Within DFT (r2SCAN), AlN:La (8.33 cat%), layered hexagonal structure with the layers fixed flat (lattice-matched in plane to wurtzite (0001), biaxially strained by -2%, one SQS supercell (Al₄₄La₄N₄₈)) (remark: not checked against measurements) is found to have a total energy difference with respect to the wurtzite-phase film of 522.9 meV per formula unit. Mo(C6H6)2 adsorbed on a full inhibitor layer of bis(dimethylamino)dimethylsilane (bound by SiMe2(NMe2)2 + H* → SiC4H12N* + C2H7N; 1.8 per nm²), less one molecule per cell, on amorphous Al2O3 with 7.2 OH per nm² (1.11 nm² cell, gas at 10 Pa) was studied in transition-state theory on rev-vdW-DF2//r2SCAN+rVV10 (remark: not checked against measurements; a structure isn't fully relaxed; one patch of a glass that a learned potential made; the slab has a lower form; with estimated vibrations), where its log10 of the equilibrium fractional coverage by the intact molecule at 250 °C, ignoring reactions equals -4.6. Within hybrid DFT (HSE06), S_i (intralayer) in free-standing monolayer 2H-MoS₂ (remark: the same atoms are lower as another defect; not checked against measurements) is found to have a binding energy of the free neutral atom to the sheet (positive if bound) of -3.78 eV. A Cl atom (in AlCl2; bonded to Al, and to Al of the surface) of reacted AlCl3 (split into AlCl2 (on Al and N) and Cl (on Al)) on clean (101̄0)-oriented AlN surface (surface coverage 1.08 nm⁻²) was studied in PBEsol ΔSCF on r2SCAN+rVV10 geometries (remark: not checked against measurements; other products may be lower), where its Cl 2p3/2 core-level shift with respect to Al-bound Cl in gaseous AlCl₃ equals -1.31 eV. An O atom (bonded to 1 Ga and 3 Zn at 1.90 to 2.08 Å) in amorphous mixed oxide of indium, gallium and zinc in the atomic proportions 1:1:4 (pristine, quenched model 4) was studied in LAK on r2SCAN geometries (remark: such values missed their lab check; a learned potential made the glass), where its nuclear quadrupole coupling constant C_Q of ¹⁷O equals -3.48 MHz. The etch step (*Si)2(*SiH)SiH + I(g) → (*Si)2(*SiH)Si• + HI(g) (I• taking H) on Si(100)-(2×1), with one H on each dimer atom (1.18 nm² cell) was studied in r2SCAN+rVV10 (remark: the saddle covers only part of the step), where its dipole change Δμ per cell along the outward surface normal (TS minus starting surface) equals -0.25 e Å, its Hirshfeld charge of the reacting Si in the TS equals 0.07 e, its Hirshfeld charge of the reacting H in the TS equals -0.06 e and its Hirshfeld charge of the reacting I in the TS equals -0.02 e. The reaction SiH4(g) → SiH3* + H* (dissociative adsorption) at the two atoms of one dimer (bare Si and bare Si) on clean Si(001)-(2×1) with one Sn atom in the nearest equivalent top-layer site not bonded to the reaction site (2.36 nm² supercell) was studied in r2SCAN+rVV10, where its length of the newly formed Si-Si bond in the product equals 2.34 angstrom and its H-Si bond length of the newly formed bond in the product equals 1.49 angstrom. Within DFT (r2SCAN), substitutional tin on the gallium site complexed with a vacancy on the gallium sublattice (Sn_Ga–V_Ga) in InGaZnO₄ (indium gallium zinc oxide) [P2/m, no. 10] (Ga and Zn ordered in rows, charge -2, atom: Zn with 5 O at 1.97 to 2.08 Å, 3.1 Å from the defect) is found to have a ground-state Bader charge of Zn of 1.35 e and a shift in the QTAIM atomic charge of Zn from its value in the defect-free crystal of 0.02 e. the reaction SiCl3CH3* → CH3* + SiCl3* on Si-terminated TaSi2(10-12) was studied in harmonic transition-state theory on rev-vdW-DF2 (remark: this method missed its lab check on barriers), where its base-10 logarithm of the forward reaction rate constant in s⁻¹ at 200 °C equals -4.6, its base-10 logarithm of the forward reaction rate constant in s⁻¹ at 300 °C equals -1.7, its base-10 logarithm of the forward reaction rate constant in s⁻¹ at 400 °C equals 0.3, its lg(k_rev/s⁻¹) at 300 °C, site-normalised, unit coverages equals -5.2 and its base-10 logarithm of the reactive sticking coefficient at 300 °C equals -14.4. Within DFT (r2SCAN), a Zn atom (bonded to 4 O; 3.59 Å from the defect) at an O vacancy (charge 0; the missing O was bonded to 1 In and 3 Zn; nearest metals In at 1.6 Å, Zn at 1.8 Å, Zn at 2.3 Å, Zn at 2.4 Å and Ga at 3.6 Å) in amorphous mixed oxide of indium, gallium and zinc in the atomic proportions 1:1:2 (remark: not checked against measurements; a learned potential made the glass; with the core hole its sign may differ) is found to have an initial-state Zn 1s core-level shift (CLS) from the mean Zn binding energy in the defect-free film of 0.34 eV and an initial-state contribution to the Zn 1s binding energy shift, referenced to the same atom with no defect present of 0.10 eV. Within B2GP-PLYP-D3(BJ)//ωB97X-D3(BJ), gaseous IrO2F (name: fluorodioxoiridium) (remark: not checked against measurements; spin-contaminated) is found to have an adiabatic ionisation energy of 11.37 eV. RuH₂(PF₃) on Al-precovered (7.4 nm⁻²), Al-terminated RuAl(100) (supercell area of 1.07 nm²) was studied in optB88-vdW//rev-vdW-DF2 (remark: the same calculation in rev-vdW-DF2 missed its lab check on clean surfaces), where its formation energy taking Ru(s), HF(g), PH₃(g) and H₂(g) as the reference states equals -4.29 eV and its E_ads − E_ads(clean surface), positive if weaker equals -0.66 eV. Sc5Sn3 [P63/mcm] (r2SCAN structure) was studied in r2SCAN with spin–orbit coupling, where its ballistic conductance per unit area across the (0001) plane equals 0.217 ×10¹⁵ S/m², its ballistic conductance per unit area across the (101̄0) plane equals 0.189 ×10¹⁵ S/m², its ballistic conductance per unit area across the (112̄0) plane equals 0.188 ×10¹⁵ S/m² and its ballistic conductance per unit area across the (101̄1) plane equals 0.209 ×10¹⁵ S/m². one excess Tl atom in hydrogenated a-SiCN at 39 at.% H (q = +3, E_F = E_g/2 above the VBM, average of the lowest-energy sites of all cells) was studied in HSE06 on r2SCAN geometries (remark: not checked against measurements; the glass is a bond-switching model; this method may prefer other sites), where its solution energy relative to a free Tl atom equals 3.71 eV. the solution-phase reaction H₂O₂ + GeH₂F(GeH₃) → H₂O + GeHF(OH)(GeH₃) (solvent: water) (pure water as a continuum only, non-dissociated solutes at 1 mol/L) was studied in DLPNO-CCSD(T)/CBS//B3LYP-D4 plus ωB97M-V/SMD solvation (remark: checked against only a few measurements), where its ΔG_rxn at 25 °C equals -386.0 kJ mol⁻¹. Within optB88-vdW//rev-vdW-DF2, the reaction Mo(CO)3* → Mo(CO)2* + CO* on Si-terminated Mo3Si(110) (remark: this method puts whole depositions too far uphill) is found to have a surface reaction energy ΔE, each adsorbate in its own cell of 0.25 eV. Substitutional magnesium on the silicon site (Mg_Si) in alpha-quartz silicon(IV) oxide (C2 geometry, q = -2) was studied in PBEsol at r2SCAN's lattice, where its ⟨d(Mg–O)⟩ over 4 O neighbors of the defect Mg equals 1.894 angstrom. Within RPBE ΔSCF on r2SCAN+rVV10 geometries, a C atom (bonded to 3 H and N) of intact adsorbed MeNHNH2 on uncovered (111) face of copper (surface coverage 1.14 nm⁻²) (remark: not checked against measurements; the hole is probably overscreened in this small cell) is found to have a core-level C 1s binding-energy shift (relative to C bonded to 3 H and N in gaseous MeNHNH2, after adding the adsorbate-free surface's work function) of -0.39 eV. An O atom (bonded to 1 In and 2 Ga at 1.84 to 2.07 Å) in amorphous mixed oxide of indium, gallium and zinc in the atomic proportions 1:4:1 (pristine, quenched model 1) was studied in r2SCAN with semicore states (remark: such values missed their lab check; a learned potential made the glass), where its nuclear quadrupole coupling constant C_Q of ¹⁷O equals 4.92 MHz. Within B2GP-PLYP-D3(BJ)//ωB97X-D3(BJ), the gas-phase dissociative ionization e⁻ + ZrCl3(NMe2) → ZrCl2(NMe2)⁺ + Cl + 2 e⁻ (remark: not checked against measurements) is found to have a 0 K thermochemical limit for the reaction of 11.80 eV. Within CCSD(T)//ωB97X-D3(BJ), dissociative electron attachment to gas-phase MoCl₂(CO)₂ yielding Cl⁻ and MoCl(CO)₂ (remark: not checked against measurements; a ground state's spin is unsure) is found to have a 0 K thermochemical limit for the reaction of 0.44 eV. oxygen vacancy (V_O) close to the interface between amorphous Al₂O₃ and amorphous In₃GaZn₂O₈ (1.7 Å into the amorphous In3GaZn2O8 from interface 2, total charge +2, reaction: H in the O vacancy + H on a nearby anion → the vacancy + H2) was studied in r2SCAN + transition-state theory with a kT/h prefactor (remark: one path at one site in one model; may include a change elsewhere in the stack; not checked against measurements), where its log10 of the ZPE-corrected forward rate constant in s⁻¹ at 125 °C equals -2.7 and its log10 of the ZPE-corrected forward rate constant in s⁻¹ at 400 °C equals 3.9. Within DFT (r2SCAN), a freestanding 1.48-nm-diameter nanowire oriented along the [110] direction of CuAl₂ (copper dialuminide) [I4/mcm, no. 140] (102 atoms/cell, cell formula Al₆₈Cu₃₄) (remark: not checked against measurements) is found to have an E − E_bulk per atom at 0 K of 0.343 eV/atom and an excess energy per unit nominal surface area at 0 K of 1.42 J m-2. Within transition-state theory with Eckart tunneling on r2SCAN-D4//ωB97X-D3(BJ), the gas-phase ligand exchange WOCl4 + Al(N(CH3)2)3 → WO(N(CH3)2)Cl3 + Al(N(CH3)2)2Cl (remark: not checked against measurements; in ωB97M-V at 300 °C it's limited by collisions, so only an upper bound; overstated, as the saddle lies below the reactants) is found to have a common logarithm of the high-pressure limiting rate coefficient in cm³ molecule⁻¹ s⁻¹ at 100 °C of -9.7, a common logarithm of the high-pressure limiting rate coefficient in cm³ molecule⁻¹ s⁻¹ at 200 °C of -9.6, a common logarithm of the high-pressure limiting rate coefficient in cm³ molecule⁻¹ s⁻¹ at 300 °C of -9.6 and a common logarithm of the high-pressure limiting rate coefficient in cm³ molecule⁻¹ s⁻¹ at 400 °C of -9.6.